Computed values

Ba2PtSe (P4/mmm); TASK (remark: doubtful); hole mass (harmonic mean over directions): 0.560 m_e
BeS3Se2Zn4 (R3m, no. 160); GGA-PBEsol; hole mass (harmonic mean over directions): 0.374 m_e; shear modulus (Hill average): 33.69 GPa; Young's modulus (Hill average): 87.84 GPa; elastic constant C11: 118.9 GPa; elastic constant C12: 54.68 GPa
CsLiTe (P-6m2); GGA-PBEsol (remark: doubtful); hole mass (harmonic mean over directions): 0.862 m_e
At5Cs2Li3 (C2/m, no. 12); optB88-vdW; hole mass (harmonic mean over directions): 0.760 m_e
BaLi4N2 (I4_1/amd, no. 141); vdW-DF2 (remark: doubtful); hole mass (harmonic mean over directions): 5.873 m_e
At4Cs3Fr (Im-3m, no. 229); GGA-PBEsol; hole mass (harmonic mean over directions): 0.731 m_e; shear modulus (Hill average): 7.20 GPa; Young's modulus (Hill average): 17.97 GPa; highest zone-centre vibration of the computed cell: 56.33 cm⁻¹; energy of mixing from FrAt and CsAt in the Pm-3m structure: 0.707 meV/atom; Poisson's ratio (Hill average): 0.247
BrIO2Sc2 (C2/m, no. 12); r2SCAN+D3(BJ) (remark: doubtful); hole mass (harmonic mean over directions): 0.789 m_e
BaO6PtS (P312, no. 149); MS1; hole mass (harmonic mean over directions): 3.153 m_e